{"compound": "vacant O site near the boundary between non-crystalline HfO2 and non-crystalline InGa3Zn2O8", "system": "0.2 Å from interface 1 in a-HfO2, coordinated by 2 Hf and 1 In", "method": "TASK", "remark": "one site in one model; shallow levels aren't counted; includes a wider rearrangement of the stack; a lower structure may be missing", "q for E_VBM ≤ E_F ≤ E_CBM in a-InGa3Zn2O8 [e]": 2}